Calculated properties

Calculations on Cu on C's site in 4H-SiC (P63mc) (4H polytype, quasi-cubic (k) C site, neutral, 3 unpaired electrons, 1e20 defects/cm³, 300 K, relaxation-time approximation) with PBEsol (partly with r2SCAN force constants) + T-matrix and Boltzmann transport (remark: the same calculation in r2SCAN missed its lab check; leaves out scattering by the defect's spin or reorientation; from a small supercell, whose images affect the defect strongly) yield a phonon frequency (below which 50% of the heat is carried) of 2.5 THz and a phonon mean free path (below which 50% of the heat is carried) of 1300 nm.
Calculations on interstitial magnesium in aluminum arsenide (defects of charge +2 at 1×10²⁰ cm⁻³, 300 K, single-mode relaxation time approximation, no scattering by free electrons or holes) with PBEsol (partly with r2SCAN force constants) + T-matrix and Boltzmann transport (remark: the same calculation in r2SCAN missed its lab check on dopants that give free carriers; the defect's scattering is probably a little low) yield a phonon frequency (below which 50% of the heat is carried) of 1.5 THz and a phonon mean free path (below which 50% of the heat is carried) of 560 nm.
With HSE06 (partly with r2SCAN force constants) + T-matrix and Boltzmann transport, we obtain for bromine substituting for germanium in zinc-blende GeSi (ordered model, q = +1, n_def = 1×10²⁰ cm⁻³, T = 300 K, BTE-RTA without phonon-carrier scattering) (remark: the same calculation in r2SCAN missed its lab check on dopants that give free carriers; rough, as its electronic state depends on the k-points; the real, disordered material conducts heat much less well; rough, as an atom is too loosely held to be harmonic) a phonon frequency (below which 50% of the heat is carried) of 1.2 THz and a phonon mean free path (below which 50% of the heat is carried) of 780 nm.
Calculations on magnesium substituting for indium in indium gallium zinc oxide (#160) (ordered model, q = -1, n_def = 1×10²⁰ cm⁻³, T = 300 K, BTE-RTA without phonon-carrier scattering) with PBEsol (partly with r2SCAN force constants) + T-matrix and Boltzmann transport (remark: the same calculation in r2SCAN missed its lab check on dopants that give free carriers; the defect's scattering is probably a little low; the real, disordered material conducts heat much less well) yield a phonon frequency (below which 50% of the heat is carried) of 1.6 THz and a phonon mean free path (below which 50% of the heat is carried) of 210 nm.
With r2SCAN + T-matrix and Boltzmann transport, we obtain for C on Sn's site in rutile SnO2 (P42/mnm) (neutral, C relaxed off the site, like an interstitial beside a vacancy, 1e20 defects/cm³, 300 K, relaxation-time approximation) (remark: this method missed its lab check) a phonon frequency (below which 50% of the heat is carried) of 2.1 THz and a phonon mean free path (below which 50% of the heat is carried) of 60 nm.
With r2SCAN + T-matrix and Boltzmann transport, we obtain for bismuth substituting for aluminum in aluminum nitride (defect charge q = 0, n_def = 1 × 10^20 cm^-3, T = 300 K, RTA solution) (remark: this method missed its lab check) a phonon frequency (below which 50% of the heat is carried) of 7.1 THz and a phonon mean free path (below which 50% of the heat is carried) of 47 nm.
Calculations on Mg on Ga's site in wurtzite GaN (P63mc) (charge -1, no free-carrier scattering, 1e20 defects/cm³, 300 K, relaxation-time approximation) with r2SCAN + T-matrix and Boltzmann transport (remark: this method missed its lab check on dopants that give free carriers; the defect's scattering is probably a little low) yield a phonon frequency (below which 50% of the heat is carried) of 2.5 THz and a phonon mean free path (below which 50% of the heat is carried) of 630 nm.
With HSE06 (partly with r2SCAN force constants) + T-matrix and Boltzmann transport, we obtain for Sb on B's site in BN (F-43m) (charge +1, 1 unpaired electron, no free-carrier scattering, 1e20 defects/cm³, 300 K, relaxation-time approximation) (remark: the same calculation in r2SCAN missed its lab check on dopants that give free carriers; the defect's scattering is probably a little low; leaves out scattering by the defect's spin or reorientation; from a small supercell, whose images affect the defect strongly) a phonon frequency (below which 50% of the heat is carried) of 12 THz and a phonon mean free path (below which 50% of the heat is carried) of 77 nm.
With PBEsol (partly with r2SCAN force constants) + T-matrix and Boltzmann transport, we obtain for a manganese substitutional in carbon (#227) (defect charge +1, spin moment 2 μB, concentration 1·10²⁰ cm⁻³, RTA solution at T = 300 K, neglecting scattering by free electrons and holes) (remark: the same calculation in r2SCAN missed its lab check on dopants that give free carriers; leaves out scattering by the defect's spin or reorientation; from a small supercell, whose images affect the defect strongly) a phonon frequency (below which 50% of the heat is carried) of 9.2 THz and a phonon mean free path (below which 50% of the heat is carried) of 250 nm.
Calculations on a vacancy on P's site in zinc-blende aluminum phosphide (defects of charge +3 at 1×10²⁰ cm⁻³, 300 K, single-mode relaxation time approximation, no scattering by free electrons or holes) with r2SCAN + T-matrix and Boltzmann transport (remark: this method missed its lab check on dopants that give free carriers; the defect's scattering is probably a little low; a lower structure may have been missed; this charge state may not be the stable one) yield a phonon frequency (below which 50% of the heat is carried) of 2.0 THz and a phonon mean free path (below which 50% of the heat is carried) of 220 nm.
Calculations on phosphorus substituting for oxygen in corundum (alumina) (1E20 defects/cm3 of charge +5, P shifted off its lattice site (interstitial-like, adjacent vacancy), no phonon scattering by carriers, single-mode RTA, 300 K) with PBEsol (partly with r2SCAN force constants) + T-matrix and Boltzmann transport (remark: the same calculation in r2SCAN missed its lab check on dopants that give free carriers; the defect's scattering is probably a little low) yield a phonon frequency (below which 50% of the heat is carried) of 3.6 THz and a phonon mean free path (below which 50% of the heat is carried) of 44 nm.
With HSE06 (partly with r2SCAN force constants) + T-matrix and Boltzmann transport, we obtain for an yttrium substitutional in germanium (q = +1, Y relaxed off-site, no electron–phonon scattering, defect density 1e20 cm⁻³, T = 300 K, relaxation time approximation) (remark: the same calculation in r2SCAN missed its lab check on dopants that give free carriers; from a small supercell, whose images affect the defect strongly; rough, as an atom is too loosely held to be harmonic) a phonon frequency (below which 50% of the heat is carried) of 0.96 THz and a phonon mean free path (below which 50% of the heat is carried) of 430 nm.
Calculations on a niobium substitutional in silicon (q = +1, Nb relaxed off-site, no electron–phonon scattering, defect density 1e20 cm⁻³, T = 300 K, relaxation time approximation) with PBEsol (partly with r2SCAN force constants) + T-matrix and Boltzmann transport (remark: the same calculation in r2SCAN missed its lab check on dopants that give free carriers; from a small supercell, whose images affect the defect strongly) yield a phonon frequency (below which 50% of the heat is carried) of 1.2 THz and a phonon mean free path (below which 50% of the heat is carried) of 2200 nm.
With r2SCAN + T-matrix and Boltzmann transport, we obtain for carbon substituting for boron in zinc-blende boron phosphide (#216) (charge state q = 0, spin S = 1/2, defect density 1×10²⁰ cm⁻³, relaxation time approximation at 300 K) (remark: this method missed its lab check; leaves out scattering by the defect's spin or reorientation; sensitive to a small gap between the defect's levels) a phonon frequency (below which 50% of the heat is carried) of 5.1 THz and a phonon mean free path (below which 50% of the heat is carried) of 650 nm.
Calculations on boron substituting for beryllium in wurtzite beryllium oxide (q = -1, B relaxed off-site, no electron–phonon scattering, defect density 1e20 cm⁻³, T = 300 K, relaxation time approximation) with r2SCAN + T-matrix and Boltzmann transport (remark: this method missed its lab check on dopants that give free carriers; the defect's scattering is probably a little low) yield a phonon frequency (below which 50% of the heat is carried) of 9.0 THz and a phonon mean free path (below which 50% of the heat is carried) of 31 nm.
Calculations on gallium substituting for magnesium in magnesium oxide (defects of charge +1 at 1×10²⁰ cm⁻³, 300 K, single-mode relaxation time approximation, no scattering by free electrons or holes) with PBEsol (partly with r2SCAN force constants) + T-matrix and Boltzmann transport (remark: the same calculation in r2SCAN missed its lab check on dopants that give free carriers; the defect's scattering is probably a little low) yield a phonon frequency (below which 50% of the heat is carried) of 6.5 THz and a phonon mean free path (below which 50% of the heat is carried) of 27 nm.
With r2SCAN + T-matrix and Boltzmann transport, we obtain for Y on Ga's site in alpha-Ga2O3 (R-3c) (neutral, 1e20 defects/cm³, 300 K, relaxation-time approximation) (remark: this method missed its lab check) a phonon frequency (below which 50% of the heat is carried) of 2.5 THz and a phonon mean free path (below which 50% of the heat is carried) of 61 nm.
With r2SCAN + T-matrix and Boltzmann transport, we obtain for beryllium substituting for indium in bixbyite indium oxide (#206) (C2-symmetric In site, charge -1, Be relaxed off the site, no free-carrier scattering, 1e20 defects/cm³, 300 K, relaxation-time approximation) (remark: this method missed its lab check on dopants that give free carriers; the defect's scattering is probably a little low) a phonon frequency (below which 50% of the heat is carried) of 1.3 THz and a phonon mean free path (below which 50% of the heat is carried) of 110 nm.
With r2SCAN + T-matrix and Boltzmann transport, we obtain for arsenic substituting for silicon in beta-silicon nitride (#176) (1E20 defects/cm3 of charge -1, As shifted off its lattice site (interstitial-like, adjacent vacancy), no phonon scattering by carriers, single-mode RTA, 300 K) (remark: this method missed its lab check on dopants that give free carriers; the defect's scattering is probably a little low; may not be converged in the phonon mesh; this method makes the pure crystal's conductivity far too high) a phonon frequency (below which 50% of the heat is carried) of 2.7 THz and a phonon mean free path (below which 50% of the heat is carried) of 410 nm.
Calculations on hafnium substituting for gallium in gallium phosphide (defects of charge +1 at 1×10²⁰ cm⁻³, 300 K, single-mode relaxation time approximation, no scattering by free electrons or holes) with PBEsol (partly with r2SCAN force constants) + T-matrix and Boltzmann transport (remark: the same calculation in r2SCAN missed its lab check on dopants that give free carriers; the defect's scattering is probably a little low; from a small supercell, whose images affect the defect strongly) yield a phonon frequency (below which 50% of the heat is carried) of 1.2 THz and a phonon mean free path (below which 50% of the heat is carried) of 400 nm.
Calculations on interstitial fluorine in gallium arsenide (defects of charge -1 at 1×10²⁰ cm⁻³, 300 K, single-mode relaxation time approximation, no scattering by free electrons or holes) with r2SCAN + T-matrix and Boltzmann transport (remark: this method missed its lab check on dopants that give free carriers; the defect's scattering is probably a little low) yield a phonon frequency (below which 50% of the heat is carried) of 1.8 THz and a phonon mean free path (below which 50% of the heat is carried) of 96 nm.
Calculations on scandium substituting for indium in indium phosphide (defect charge q = 0, n_def = 1 × 10^20 cm^-3, T = 300 K, RTA solution) with PBEsol (partly with r2SCAN force constants) + T-matrix and Boltzmann transport (remark: the same calculation in r2SCAN missed its lab check) yield a phonon frequency (below which 50% of the heat is carried) of 1.1 THz and a phonon mean free path (below which 50% of the heat is carried) of 360 nm.
With r2SCAN + T-matrix and Boltzmann transport, we obtain for zinc substituting for indium in indium nitride (defects of charge -1 at 1×10²⁰ cm⁻³, 300 K, single-mode relaxation time approximation, no scattering by free electrons or holes) (remark: this method missed its lab check on dopants that give free carriers; the defect's scattering is probably a little low) a phonon frequency (below which 50% of the heat is carried) of 2.1 THz and a phonon mean free path (below which 50% of the heat is carried) of 240 nm.
Calculations on H on O's site in wurtzite ZnO (P63mc) (charge +1, no free-carrier scattering, 1e20 defects/cm³, 300 K, relaxation-time approximation) with r2SCAN + T-matrix and Boltzmann transport (remark: this method missed its lab check on dopants that give free carriers; the defect's scattering is probably a little low; rough, as an atom is too loosely held to be harmonic) yield a phonon frequency (below which 50% of the heat is carried) of 2.5 THz and a phonon mean free path (below which 50% of the heat is carried) of 32 nm.